DFT results

Compound  Space group  Case  Functional  Result
monoclinic Ir5Ge2Si3  P2/m  P = 4.5 GPa  revTPSS  mean density of states in a window of roughly ±0.2 eV centred on EF 0.343 states/eV per atom
IrPtAg3Al5  P4mm  -  BEEF-vdW  formation enthalpy -0.34 eV per atom
Ba2NiPtRu2Ge4  P-4m2  +0.75% biaxial strain in the (001) plane  PET-MAD-S 1.6 (machine-learned potential)  volume per atom 21.7 Å³ per atom
trigonal intermetallic PdCo6Sn4  P3m1  -  GGA-PBEsol  net spin moment 0.54 Bohr magnetons per atom